[PBEsol on HSE06 geometries] monoclinic HfO2 (P21/c), complex formed by an oxygen-site vacancy and a niobium-on-hafnium substitution (VO–NbHf), charge +2, spin 1/2, on the O site with 3 Hf at a mean 2.08 Å, about C1 symmetry, nucleus: Hf with 7 O at 2.04 to 2.27 Å, 3.42 Å from the atom with the most spin: integrated spin magnetization in the atom's Voronoi volume = 0.004 electrons
[DD-PBE0 on HSE06 geometries] 4H-SiC (P63mc), rhodium-on-silicon substitution (RhSi), 4H polytype, charge -2, spin 3/2, on the hexagonal site of Si, about C3v symmetry, nucleus: Rh with 4 C at 2.07 to 2.09 Å, part of the defect and with the most spin: integrated spin magnetization in the atom's Voronoi volume = 1.362 electrons